Computed values

bare alpha-quartz SiO2(0001) capped by Si–O–Si bridges, one impact of a neutral 25 eV Ar atom, normal incidence, impact parameter 1.66 Å to a topmost O and 1.59 Å to a second O 0.2 Å below the top, T = 0 K, at maximum force on the projectile by r²SCAN molecular dynamics (remark: one trajectory, not a mean) -> force acting on the projectile 12.6 eV/Å, d(projectile–nearest O) 1.93 Å, instantaneous penetration depth of the projectile from the topmost host atom (negative above it) -0.67 Å, instantaneous projectile kinetic energy 16.07 eV
fluorite CaF2, nearest-neighbor V_{Ca}–La_{Ca} pair, charge -1, atom: F with 1 La at 2.30 Å and 2 Ca at 2.30 Å, 2.3 Å from the defect by r²SCAN ΔSCF (remark: such values missed their lab check, which had only other elements) -> change in fluorine 1s binding energy from its perfect-crystal value -0.47 eV, initial-state F 1s binding-energy shift with respect to the pristine crystal -0.31 eV, screening contribution to the F 1s binding-energy shift with respect to the pristine crystal -0.16 eV
hexagonal La2O3, nearest-neighbor Al_{La}–Al_{La} pair, +1 charge state, S = 1/2, symmetry close to C1 by DD-PBE0 on HSE06 geometries -> total spin population on the Al atoms 0.00 electrons, total spin population on the La atoms -0.01 electrons, total spin population on the O atoms 1.01 electrons
LaAlO3 (amorphous), one N2 molecule, energetically preferred site in one glass model, centered 2.5 Å from the nearest atom of the unperturbed network, closest approach N–O at 2.54 Å, guest at rest by r²SCAN+rVV10 (remark: a learned potential made the glass) -> harmonic wavenumber ν̃ of the highest-frequency guest mode in a rigid glass matrix 2460 cm⁻¹, 2nd largest harmonic wavenumber of the guest species with the host immobilized 250 cm⁻¹, rigid-host harmonic frequency ω of guest mode 3 (in descending order of frequency) 210 cm⁻¹, 4th highest harmonic frequency of the guest (host atoms fixed) 190 cm⁻¹, 5th highest harmonic frequency of the guest (host atoms fixed) 170 cm⁻¹, 6th highest harmonic frequency of the guest (host atoms fixed) 110 cm⁻¹
GaN, layered hexagonal, buckling suppressed by constraint, cation-site dopants Zn (8.33%) and Sn (8.33%), 0 GPa, Ga40Zn4Sn4N48 quasirandom supercell, single configuration by r²SCAN+rVV10 -> ECN of Ga 3.5, average bond length lav of Ga 1.940 Å, ECN of Zn 3.3, average bond length lav of Zn 1.998 Å, ECN of Sn 4.4, average bond length lav of Sn 2.072 Å
bulk NiF2 crystal in P42/mnm, etch reaction NiF2(s) + C2H6(g) → NiF(C2H5)(g) + HF(g) by r²SCAN+rVV10 (remark: another spin state is close in energy) -> net reaction energy per atom removed 4.69 eV
CH3* → CH2* + H* reaction on CH3-precovered (7.9 CH3/nm²) RhAl(110) with Al/Rh termination, cell cross-section 1.01 nm^2 by rev-vdW-DF2 (remark: not checked against measurements) -> surface reaction energy ΔE, each adsorbate in its own cell 0.26 eV
added Mo atom in a-Y2Si2O7, charge state +5, EF at midgap, averaged over the lowest-energy site of each cell by DFT-r2SCAN (remark: not checked against measurements; a learned potential made the glass) -> incorporation energy with respect to bulk Mo 5.14 eV, solution energy relative to a free Mo atom -0.47 eV
Mn at the Σ3 (112)[1-10] symmetric tilt grain boundary in fcc Cu, substituting for Cu, 6.39 solute atoms per nm² by DFT-PBEsol -> Mn dopant magnetic moment 3.32 μB
the reaction AlI3* + CuCl* → AlClI3* + Cu* on Al/Cu-terminated η2-CuAl(001) (axes b < c < a) by harmonic transition-state theory on RPBE//rev-vdW-DF2 (remark: the barrier may be too low, as DFT didn't follow the whole path) -> log10(kf/s⁻¹) at 200 °C, per site at unit coverages 8.0, log10(kf/s⁻¹) at 300 °C, per site at unit coverages 8.9, log10(kf/s⁻¹) at 400 °C, per site at unit coverages 9.5, log10 of the reverse reaction rate per site in s⁻¹ at unit coverages and 300 °C 13.0
a Si dangling bond (backed by three Si) with added O near the interface of nitrided SiO2 on Si(001), 1.4 Å into the Si from interface 1 by TASK (remark: one site in one model; one charge is only metastable; a lower structure may be missing; the passivant also bonds to other atoms; the defect moves or rebonds away from this site; the same calculation in HSE06 missed its lab check) -> ε(+1/0) − E_VBM, Si -0.06 eV
a-InZnO (In:Zn = 1:1), H atom (neighbours In at 1.88 Å (which has 4 O), Zn at 1.99 Å (5 O), In at 2.16 Å (5 O); nearest O at 2.54 and 2.54 Å) at interstitial H (charge -1; as H on metal; nearest metals In at 1.9 Å, Zn at 2.0 Å, In at 2.2 Å, In at 3.0 Å and In at 3.4 Å) by DFT-r2SCAN (remark: such values missed their lab check, which had only other elements; a learned potential made the glass; usually not the lowest form at this charge; includes a lasting rearrangement of the glass) -> ²H QCC (C_Q) 0.032 MHz, EFG asymmetry parameter η 0.46
Ga1 N1, Mo_{Ga}, charge +2, spin 1/2, about Cs symmetry, nucleus: Ga with 4 N at 1.93 to 2.03 Å, 3.26 Å from the atom with the most spin, mean of 2 alike by PBEsol on HSE06 geometries -> nuclear quadrupole coupling constant (NQCC) of gallium-69 25.2 MHz, spin-up minus spin-down electron count in the atom's Voronoi cell 0.012 electrons
added Hf atom in a-Cu50Zr50, optimized from starting points in the largest free-volume pockets, avg. over sites by DFT-r2SCAN (remark: a learned potential made the glass) -> q_Bader(Hf) at the lowest-barrier saddle point 0.64 e, Bader atomic volume of Hf at the saddle point of the lowest-barrier jump 18.8 Å3, magnetic moment of Hf at the saddle point of the lowest-barrier hop 0 μB, d_min(Hf–X), X = any atom, at the lowest-energy-barrier saddle point 2.55 Å
product complex of the gas-phase abstraction Cu(dmap)2 + OH → Cu(CH3N(CH3)CH2C(CH3)O)(dmap) + H2O, singlet; dmap: 1-dimethylamino-2-propoxide by ωB97M-V//ωB97X-D3(BJ) (remark: not checked against measurements) -> H_rel (298 K, separated reactants as zero) -280.7 kJ mol⁻¹
TiO2(001) (anatase, hydroxylated, terminal OH at 4.7 nm⁻²), Ti atom (in C8H25N4Ti; bonded to 4 N, and to O of the surface) of reacted Ti(NMe2)4 (turned into C8H25N4Ti (with H from the slab, on O)), surface coverage 0.78 nm⁻² by HSE06 ΔSCF on r²SCAN+rVV10 geometries (remark: its lab check passed, but had no case like this; the real surface's full reconstruction is left out; other products may be lower; less sure for a transition metal in a compound) -> Ti 2p3/2 relative binding energy (substrate line set to zero) -2.03 eV